Computed values

At the r2SCAN level, K2Mg(SeO3)2 [R-3m, rhombohedral] (evaluated at temperature T = 300 K) shows a median speed (heat carriers along the worst direction) of 2.1 km/s and a median lifetime (heat carriers along the worst direction) of 3.4 ps. According to r2SCAN and r2SCAN+rVV10, TcO3F [P21/c] has an electronic permittivity of 3.56, an ionic permittivity of 3.56, a refractive index of 1.89, a birefringence of 0.199, a reflectance below the gap of 0.094 and an electronic polarisability of 7.15 Å³ per formula unit. According to HSE06 + SOC, p-type carriers in wurtzite ZnO has a highest power factor over relaxation time (with a coefficient of at least 100 microvolt per K, 300 K) of 13 ×10¹⁰ W/(m K² s). According to r2SCAN, SrTiV2O8 [C2/m, monoclinic] has a static dielectric constant of 21.6. According to r2SCAN, La6Mg23C [Fm-3m, cubic] has a highest phonon energy of 37 meV. At the r2SCAN and r2SCAN+rVV10 level, BaPdTe [I4_1md, tetragonal] shows a highest polar longitudinal frequency of 162 cm-1. According to r2SCAN+rVV10 and r2SCAN, AgInGeTe4 [I-4] (remark: signs depend on the cell's orientation) has a piezoelectric strain coefficient (d14) of 4.1 pC/N, a piezoelectric strain coefficient (d15) of 5.8 pC/N, a piezoelectric strain coefficient (d31) of 4.1 pC/N and a piezoelectric strain coefficient (d36) of 1.6 pC/N. At the r2SCAN level, SrCaYRuO6 [Pc, monoclinic] shows a nearest neighbours (Ru–O) of 1.95 Å, a nearest neighbours (Y–O) of 2.22 Å, a nearest neighbours (Ca–O) of 2.38 Å and a nearest neighbours (Sr–O) of 2.47 Å. At the r2SCAN level, Li2ZrF6 [P-31m, trigonal] (evaluated at temperature T = 300 K) shows a median free path (heat carriers) of 6.6 nm, a median speed (heat carriers) of 2.8 km/s and a median lifetime (heat carriers) of 2.7 ps. When KH2PO4 (I-42d) is measured, the electronic permittivity is 2.28 (single crystal, at 500 nm, in the basal plane, square of index near 500 nm, not long-wavelength limit), the refractive index is 1.51 (at 546.1 nm) and the size of the birefringence is 0.0339 (at 1064 nm). According to HSE06, ferroelectric KH2PO4 has an electronic permittivity of 2.20, a refractive index of 1.48, a birefringence of 0.043, a reflectance below the gap of 0.038 and an electronic polarisability of 6.60 Å³ per formula unit. At the r2SCAN level, BaCu2SiSeS3 [P1, triclinic] shows a largest shear thickness coupling k2 of 12.3 %, a largest clamped film e31f of 0.64 C/m² and a largest harvesting figure of 4.4 GPa. According to r2SCAN, RbSeF5 [Pnma, orthorhombic] has an isochoric specific heat at 298 K of 0.575 J/(g K).